Relaxed structures from a DFT study of As on Ga's site at the P core of the perfect 60° dislocation in GaP (F-43m)

They can include metastable forms and reference structures, such as a clean host or a free molecule. Learned potentials proposed many of the starting structures, and made any amorphous part.

The defect in the dipole's cell (AsGa287P288), relaxed in r2SCAN:
576
Lattice="18.2202 -18.9769 -0.8794 21.7806 18.9769 0.4988 0 0 15.4207" pbc="T T T"
P 23.847 -0.411 -0.225
P 22.123 -3.564 0.012
Ga 17.619 -2.785 0.007
Ga 24.336 -2.753 0.009
Ga 22.285 -5.932 0.132
P 15.486 -3.649 0.146
P 19.852 -16.211 0.19
Ga 15.503 -15.42 0.245
Ga 22.137 -15.409 0.186
P 22.296 -13.037 0.215
Ga 17.867 -12.256 0.247
Ga 24.568 -12.271 0.227
P 24.62 -9.874 0.211
Ga 20.123 -9.091 0.208
Ga 26.873 -9.063 0.245
P 20.07 -6.726 0.158
P 26.879 -6.64 0.188
Ga 15.649 -5.983 0.228
Ga 29.133 -5.751 0.25
P 29.167 -3.287 0.174
P 10.778 -0.523 0.247
P 15.65 -13.062 0.305
P 17.909 -9.897 0.254
Ga 13.526 -9.126 0.366
P 13.474 -6.801 0.377
Ga 11.27 -2.849 0.435
P 11.327 -9.898 0.487
Ga 31.624 -2.631 0.467
Ga 9.131 -6.082 0.6
P 38.898 -0.421 0.634
P 6.907 -6.757 0.696
P 9.159 -3.78 0.724
P 32.249 -0.309 0.701
Ga 34.562 0.426 0.663
Ga 5.005 -2.748 0.837
P 35.06 2.759 0.803
Ga 33.117 6.768 0.924
P 5.565 -0.43 1.019
Ga 7.923 0.299 1.028
Ga 1.18 0.42 1.009
Ga 30.901 3.814 0.962
P 30.891 6.109 1.021
P 8.474 2.642 1.087
P 28.743 3.007 1.114
Ga 28.677 9.901 1.124
Ga 10.881 3.325 1.174
P 10.87 5.784 1.185
Ga 26.496 6.816 1.194
P 13.128 9.089 1.222
P 26.469 9.143 1.215
P 17.673 5.893 1.345
P 24.334 5.955 1.302
Ga 13.114 6.662 1.266
Ga 19.893 6.7 1.347
P 19.868 9.071 1.324
Ga 15.385 9.877 1.295
Ga 22.085 9.881 1.302
P 22.151 12.245 1.333
P 15.452 12.271 1.304
Ga 17.725 13.035 1.348
Ga 24.369 13.066 1.295
P 15.565 2.675 1.368
P 22.305 2.753 1.445
Ga 17.786 3.512 1.417
Ga 24.454 3.604 1.36
P 17.922 15.404 1.409
P 24.552 15.423 1.371
Ga 20.21 16.213 1.418
P 13.97 -0.792 1.64
Ga 15.997 0.301 1.624
P 20.522 -0.425 1.683
P 27.157 -0.335 1.701
Ga 22.688 0.407 1.661
Ga 20.947 -2.771 1.913
P 18.765 -3.581 1.957
P 25.574 -3.506 1.979
Ga 27.828 -2.65 2.03
Ga 29.069 0.873 1.961
Ga 18.785 -15.409 2.125
Ga 21.191 -12.245 2.144
P 21.242 -9.874 2.138
Ga 23.481 -9.086 2.129
P 23.448 -6.704 2.074
Ga 18.939 -5.94 2.081
Ga 25.683 -5.89 2.093
P 16.539 -16.234 2.16
P 18.951 -13.046 2.168
Ga 14.596 -12.245 2.247
P 27.994 -9.91 2.187
Ga 16.814 -9.11 2.191
P 16.755 -6.764 2.16
P 30.266 -6.61 2.206
Ga 14.46 -2.97 2.166
P 14.614 -9.907 2.28
Ga 12.37 -6.054 2.323
Ga 32.557 -5.883 2.347
P 12.296 -3.743 2.328
Ga 10.222 -9.161 2.434
P 32.716 -3.495 2.4
P 10.198 -6.859 2.498
Ga 35.066 -2.752 2.462
Ga 5.85 -5.964 2.647
P 35.575 -0.417 2.58
Ga 37.865 0.401 2.57
P 5.943 -3.627 2.746
Ga 8.155 -2.962 2.686
Ga 31.361 0.694 2.671
Ga 34.097 3.643 2.75
P 34.172 5.97 2.831
P 2.228 -0.4 2.923
Ga 4.528 0.41 2.946
P 31.894 2.966 2.859
P 8.788 -0.702 3.001
P 5.009 2.753 2.986
Ga 7.356 3.48 3.015
P 7.462 5.878 3.037
Ga 29.798 6.838 2.97
P 29.769 9.145 3.03
P 12.17 2.557 3.125
Ga 27.643 3.764 3.063
P 27.603 6.074 3.105
Ga 9.747 6.632 3.097
Ga 12.005 9.929 3.13
P 14.292 5.873 3.21
Ga 23.22 6.737 3.233
P 16.514 9.074 3.229
P 23.183 9.092 3.222
Ga 25.378 9.913 3.157
P 25.419 12.254 3.207
Ga 12.668 0.164 3.31
P 25.564 2.807 3.293
Ga 14.389 3.473 3.262
P 21.028 5.919 3.279
Ga 16.529 6.687 3.26
Ga 18.755 9.864 3.251
P 18.827 12.237 3.271
Ga 21.069 13.041 3.269
P 21.271 15.404 3.333
Ga 23.522 16.238 3.313
P 18.979 2.737 3.372
Ga 21.167 3.557 3.354
P 17.211 -0.447 3.592
P 23.845 -0.411 3.63
Ga 19.371 0.386 3.58
Ga 25.975 0.483 3.583
P 22.124 -3.563 3.869
Ga 17.648 -2.782 3.88
Ga 24.336 -2.752 3.864
P 19.853 -16.212 4.043
Ga 22.139 -15.412 4.037
P 20.07 -6.725 4.016
P 26.879 -6.642 4.041
Ga 22.285 -5.931 3.987
P 29.166 -3.288 4.029
Ga 15.501 -15.42 4.1
P 22.296 -13.039 4.068
Ga 17.865 -12.257 4.104
Ga 24.568 -12.274 4.079
P 17.908 -9.898 4.115
P 24.619 -9.876 4.064
Ga 20.121 -9.091 4.065
Ga 26.873 -9.067 4.096
Ga 15.668 -6.032 4.123
Ga 29.132 -5.753 4.104
P 15.546 -3.71 4.071
P 10.687 -0.678 4.13
P 15.648 -13.063 4.161
Ga 13.525 -9.132 4.226
P 13.476 -6.808 4.235
P 11.325 -9.899 4.341
Ga 11.203 -2.951 4.257
Ga 31.624 -2.631 4.321
Ga 9.108 -6.134 4.452
P 38.903 -0.422 4.485
Ga 34.562 0.425 4.518
P 6.885 -6.784 4.551
P 9.104 -3.847 4.57
P 32.248 -0.309 4.556
Ga 4.991 -2.748 4.698
P 35.058 2.758 4.658
Ga 30.9 3.814 4.817
Ga 33.116 6.767 4.779
P 5.534 -0.43 4.884
Ga 7.879 0.307 4.893
Ga 1.187 0.418 4.857
P 8.488 2.636 4.942
P 30.89 6.109 4.875
P 28.743 3.007 4.969
Ga 10.919 3.294 5.026
P 10.879 5.763 5.034
Ga 26.491 6.807 5.05
Ga 28.665 9.88 4.98
Ga 13.12 6.654 5.114
P 13.13 9.083 5.074
P 26.459 9.131 5.07
Ga 15.386 9.875 5.148
P 15.611 2.717 5.242
Ga 24.451 3.601 5.214
P 17.685 5.91 5.202
P 24.33 5.951 5.157
Ga 19.903 6.71 5.203
P 19.871 9.077 5.179
Ga 22.088 9.884 5.157
P 22.149 12.246 5.188
P 15.452 12.269 5.158
Ga 17.725 13.034 5.201
Ga 24.366 13.066 5.15
P 24.542 15.422 5.228
P 22.302 2.752 5.298
Ga 17.823 3.536 5.279
P 17.923 15.404 5.263
Ga 20.212 16.213 5.27
P 13.876 -0.535 5.388
P 20.531 -0.426 5.547
Ga 16.017 0.359 5.458
Ga 22.694 0.407 5.522
P 27.157 -0.334 5.557
P 18.78 -3.58 5.827
P 25.573 -3.503 5.833
Ga 20.96 -2.771 5.777
Ga 29.068 0.874 5.818
P 23.448 -6.702 5.928
Ga 18.945 -5.941 5.943
Ga 25.682 -5.885 5.943
Ga 14.359 -2.827 5.898
Ga 27.828 -2.649 5.884
P 16.537 -16.234 6.014
Ga 18.783 -15.41 5.978
P 18.95 -13.046 6.024
Ga 21.188 -12.245 5.996
P 21.241 -9.873 5.993
P 27.994 -9.911 6.036
Ga 23.479 -9.083 5.981
P 16.769 -6.782 6.046
Ga 14.596 -12.247 6.104
P 14.616 -9.91 6.139
Ga 16.819 -9.124 6.062
P 30.267 -6.611 6.059
Ga 12.378 -6.042 6.177
Ga 32.558 -5.883 6.2
P 12.263 -3.725 6.172
Ga 10.226 -9.161 6.292
P 32.718 -3.494 6.255
Ga 35.068 -2.752 6.317
P 10.204 -6.857 6.353
P 35.577 -0.417 6.434
Ga 37.867 0.4 6.422
Ga 5.846 -5.967 6.502
Ga 8.153 -2.969 6.534
Ga 31.361 0.694 6.526
P 5.94 -3.629 6.601
Ga 34.097 3.643 6.606
P 31.894 2.967 6.714
P 34.171 5.97 6.687
P 8.777 -0.701 6.846
P 2.214 -0.401 6.782
Ga 4.506 0.412 6.808
P 5.009 2.753 6.84
Ga 29.799 6.837 6.827
Ga 7.36 3.48 6.865
Ga 27.643 3.764 6.918
P 7.461 5.878 6.889
Ga 9.748 6.629 6.94
P 29.771 9.145 6.886
P 12.164 2.609 7.013
P 27.603 6.074 6.961
Ga 12.006 9.928 6.981
Ga 25.377 9.912 7.013
P 25.563 2.807 7.148
Ga 14.399 3.493 7.127
P 14.296 5.887 7.068
P 21.031 5.922 7.136
Ga 16.535 6.695 7.116
Ga 23.222 6.738 7.089
P 16.516 9.079 7.085
P 23.183 9.092 7.078
Ga 18.757 9.867 7.107
P 18.826 12.239 7.127
P 25.415 12.253 7.063
Ga 21.068 13.042 7.125
Ga 12.626 0.239 7.187
P 18.991 2.747 7.235
Ga 21.177 3.56 7.213
P 21.266 15.404 7.19
Ga 23.515 16.238 7.17
P 17.191 -0.429 7.441
Ga 19.364 0.394 7.43
Ga 25.977 0.484 7.44
P 23.848 -0.411 7.49
P 22.129 -3.563 7.731
Ga 17.625 -2.768 7.723
Ga 24.341 -2.753 7.723
Ga 22.288 -5.932 7.846
P 15.477 -3.607 7.845
P 19.848 -16.213 7.896
Ga 22.131 -15.409 7.885
P 22.294 -13.036 7.92
Ga 24.563 -12.266 7.926
P 24.619 -9.87 7.914
Ga 20.124 -9.092 7.923
Ga 26.87 -9.051 7.938
P 20.074 -6.725 7.877
P 26.878 -6.632 7.89
P 29.168 -3.285 7.883
Ga 15.503 -15.42 7.957
P 15.649 -13.062 8.019
Ga 17.868 -12.26 7.965
P 17.912 -9.902 7.983
Ga 15.64 -5.957 7.95
Ga 29.134 -5.748 7.956
P 10.666 -0.659 7.988
Ga 13.528 -9.125 8.08
P 13.475 -6.799 8.09
Ga 11.191 -2.929 8.112
P 11.329 -9.897 8.197
Ga 31.626 -2.63 8.176
Ga 9.11 -6.13 8.305
P 38.898 -0.422 8.342
P 6.886 -6.783 8.406
P 9.1 -3.842 8.425
P 32.25 -0.308 8.411
Ga 34.564 0.426 8.373
P 35.059 2.76 8.514
Ga 4.987 -2.748 8.552
Ga 33.118 6.769 8.635
P 5.525 -0.429 8.739
Ga 7.871 0.304 8.743
Ga 1.178 0.419 8.715
Ga 30.901 3.815 8.673
P 30.892 6.11 8.732
P 8.478 2.64 8.799
P 28.743 3.008 8.825
Ga 28.667 9.881 8.835
Ga 10.897 3.337 8.891
P 10.869 5.793 8.891
Ga 26.493 6.808 8.905
P 13.13 9.092 8.929
P 26.46 9.132 8.925
P 24.331 5.951 9.014
Ga 13.118 6.665 8.97
P 19.872 9.08 9.035
Ga 15.387 9.879 9.004
Ga 22.088 9.885 9.013
P 22.148 12.247 9.044
P 15.453 12.273 9.014
Ga 24.365 13.065 9.006
P 15.609 2.732 9.104
Ga 17.826 3.545 9.138
Ga 24.454 3.601 9.071
P 17.687 5.916 9.059
Ga 19.905 6.713 9.059
Ga 17.726 13.036 9.058
P 17.923 15.405 9.12
P 24.539 15.421 9.084
Ga 20.212 16.212 9.128
P 22.305 2.753 9.157
P 13.854 -0.502 9.252
Ga 16.005 0.376 9.315
P 20.519 -0.421 9.4
P 27.16 -0.334 9.413
Ga 22.687 0.407 9.376
Ga 20.945 -2.767 9.627
P 18.759 -3.572 9.673
P 25.578 -3.506 9.691
Ga 14.353 -2.798 9.749
Ga 27.831 -2.65 9.741
Ga 29.071 0.875 9.672
Ga 18.787 -15.413 9.836
P 21.247 -9.876 9.849
Ga 23.485 -9.086 9.838
P 23.453 -6.704 9.785
Ga 18.937 -5.932 9.795
Ga 25.687 -5.89 9.802
P 16.54 -16.235 9.87
P 18.955 -13.052 9.881
Ga 21.193 -12.247 9.853
P 27.986 -9.875 9.88
Ga 16.808 -9.091 9.908
P 16.745 -6.735 9.88
P 30.268 -6.602 9.914
Ga 14.597 -12.239 9.961
P 14.613 -9.899 9.997
Ga 12.378 -6.035 10.031
P 12.266 -3.716 10.015
Ga 10.228 -9.157 10.146
Ga 32.559 -5.879 10.056
P 32.718 -3.492 10.111
P 10.206 -6.853 10.206
Ga 35.068 -2.751 10.173
P 35.577 -0.416 10.29
Ga 37.867 0.4 10.28
Ga 5.846 -5.968 10.357
Ga 8.143 -2.972 10.389
Ga 31.363 0.696 10.382
P 5.933 -3.63 10.457
Ga 34.099 3.646 10.462
P 34.173 5.974 10.544
P 2.211 -0.399 10.639
P 31.895 2.968 10.57
P 8.751 -0.702 10.706
Ga 4.5 0.416 10.661
P 4.993 2.758 10.689
Ga 7.33 3.498 10.704
P 7.453 5.894 10.736
Ga 29.8 6.84 10.682
P 29.773 9.147 10.741
Ga 27.644 3.765 10.774
P 27.604 6.076 10.817
Ga 9.727 6.685 10.776
Ga 12.006 9.941 10.833
P 12.132 2.656 10.866
P 14.293 5.896 10.923
Ga 23.222 6.738 10.945
P 16.517 9.083 10.941
P 23.183 9.092 10.934
Ga 25.377 9.912 10.869
P 25.415 12.252 10.918
Ga 12.562 0.292 11.024
P 25.565 2.807 11.005
Ga 14.387 3.504 10.984
P 21.031 5.922 10.992
Ga 16.535 6.699 10.972
Ga 18.758 9.869 10.963
P 18.827 12.24 10.983
Ga 21.07 13.043 10.982
P 21.269 15.405 11.047
Ga 23.519 16.238 11.029
P 18.987 2.75 11.094
Ga 21.176 3.561 11.07
P 17.177 -0.425 11.295
P 23.847 -0.411 11.342
Ga 19.355 0.396 11.288
Ga 25.977 0.484 11.294
P 22.124 -3.563 11.579
Ga 17.618 -2.765 11.58
Ga 24.338 -2.753 11.575
Ga 22.136 -15.41 11.748
P 20.072 -6.725 11.724
Ga 22.287 -5.932 11.697
P 15.46 -3.577 11.712
P 29.169 -3.286 11.74
P 19.852 -16.214 11.755
Ga 15.504 -15.42 11.811
P 22.297 -13.038 11.779
Ga 17.867 -12.256 11.812
Ga 24.567 -12.269 11.787
P 17.91 -9.896 11.821
P 24.621 -9.873 11.775
Ga 20.124 -9.091 11.774
Ga 26.873 -9.06 11.807
P 26.88 -6.638 11.753
Ga 15.634 -5.936 11.809
Ga 29.134 -5.75 11.815
P 10.641 -0.666 11.832
P 15.651 -13.062 11.871
Ga 13.526 -9.112 11.939
P 13.469 -6.78 11.951
Ga 11.198 -2.926 11.952
Ga 31.625 -2.63 12.032
P 11.329 -9.889 12.055
Ga 9.113 -6.13 12.16
P 38.899 -0.421 12.2
Ga 34.563 0.426 12.229
P 6.89 -6.78 12.26
P 9.111 -3.842 12.271
P 32.25 -0.308 12.267
Ga 4.998 -2.745 12.414
P 35.06 2.759 12.369
Ga 30.902 3.817 12.528
Ga 33.119 6.775 12.492
P 5.519 -0.42 12.596
Ga 7.854 0.328 12.593
Ga 1.182 0.418 12.575
P 8.44 2.668 12.633
P 30.893 6.113 12.588
P 28.745 3.01 12.681
Ga 10.803 3.449 12.681
P 10.845 5.866 12.713
Ga 28.668 9.884 12.69
Ga 13.112 6.684 12.819
Ga 26.493 6.81 12.761
P 13.128 9.104 12.783
P 26.462 9.134 12.781
Ga 24.454 3.602 12.927
P 17.683 5.914 12.914
P 24.332 5.952 12.869
Ga 19.902 6.711 12.915
P 19.872 9.079 12.891
Ga 15.387 9.883 12.86
Ga 22.089 9.885 12.869
P 22.152 12.247 12.9
P 15.453 12.276 12.869
Ga 17.726 13.037 12.914
Ga 24.369 13.067 12.863
P 24.548 15.423 12.944
P 15.595 2.728 12.959
P 22.305 2.753 13.013
Ga 17.817 3.541 12.996
P 17.923 15.405 12.975
Ga 20.211 16.213 12.984
P 13.809 -0.492 13.088
P 20.523 -0.425 13.249
Ga 15.991 0.37 13.178
Ga 22.689 0.406 13.228
P 27.159 -0.333 13.267
P 18.763 -3.579 13.52
P 25.575 -3.506 13.545
Ga 20.946 -2.771 13.477
Ga 29.07 0.876 13.527
P 23.45 -6.704 13.639
Ga 18.94 -5.938 13.644
Ga 27.829 -2.649 13.596
P 16.54 -16.234 13.725
Ga 18.786 -15.409 13.691
P 18.953 -13.046 13.732
Ga 21.192 -12.246 13.709
P 21.244 -9.874 13.703
Ga 23.483 -9.086 13.695
P 16.754 -6.756 13.716
Ga 25.684 -5.889 13.659
Ga 14.342 -2.799 13.654
Ga 14.598 -12.243 13.812
P 14.615 -9.905 13.846
P 27.992 -9.899 13.753
Ga 16.813 -9.105 13.752
P 30.267 -6.607 13.772
Ga 12.373 -6.017 13.898
Ga 32.558 -5.881 13.913
P 12.246 -3.689 13.884
Ga 10.228 -9.148 14.006
P 32.717 -3.493 13.966
Ga 35.067 -2.751 14.029
P 10.205 -6.841 14.068
P 35.576 -0.416 14.145
Ga 37.866 0.401 14.136
Ga 5.863 -5.949 14.212
Ga 8.206 -2.935 14.241
Ga 31.362 0.695 14.236
P 5.981 -3.607 14.311
Ga 34.099 3.644 14.316
P 31.896 2.967 14.425
P 34.173 5.972 14.397
P 8.86 -0.649 14.522
P 2.216 -0.4 14.498
Ga 4.508 0.415 14.527
Ga 29.801 6.844 14.538
P 5.002 2.756 14.554
P 12.026 2.753 14.586
Ga 7.345 3.49 14.579
Ga 27.644 3.767 14.629
P 7.458 5.885 14.603
P 29.775 9.152 14.597
P 27.606 6.078 14.672
Ga 9.739 6.649 14.662
Ga 12.005 9.934 14.696
Ga 25.382 9.92 14.724
Ga 14.343 3.507 14.819
P 14.28 5.899 14.772
P 21.03 5.921 14.847
Ga 16.526 6.694 14.827
Ga 23.222 6.74 14.8
P 16.513 9.079 14.796
P 23.187 9.095 14.789
Ga 18.755 9.866 14.818
P 18.826 12.238 14.838
P 25.429 12.263 14.774
Ga 21.068 13.041 14.837
P 18.984 2.741 14.944
P 25.566 2.808 14.86
Ga 21.172 3.558 14.925
P 21.268 15.404 14.902
Ga 23.518 16.238 14.884
As 12.799 0.473 15.021
P 17.185 -0.443 15.143
Ga 19.355 0.386 15.134
Ga 25.976 0.484 15.148
